Computed values

| compound | space group | system | functional | small-strain shear modulus [GPa] |
|---|---|---|---|---|
| zirconium nitride | #225 | fully relaxed (110)[11̄0] shear deformation | r²SCAN | 209 |